DFT results

the Σ5 (790)/(11 -3 0)[001] asymmetric tilt grain boundary in bcc W was studied in r2SCAN (remark: not checked against measurements), where its Griffith work of fracture to the crystal's plain, relaxed surfaces equals 5.00 J/m^2 and its bulk W_sep on the GB planes equals 7.91 J/m^2.
Ge-doped ferromagnetic Ni(111) (one Ni site substituted, 2.0 Å below the surface) was studied in r²SCAN+rVV10 on rescaled rev-vdW-DF2 geometries (remark: the same calculation in rev-vdW-DF2 missed its lab check on pure metals), where its Ge-on-Ni substitutional formation energy E_form with chemical potentials from the elemental solids (Ni ferromagnetic) equals -0.76 eV and its segregation energy relative to the equivalent site 4.0 Å below the surface (negative if this site is favored) equals 0.04 eV.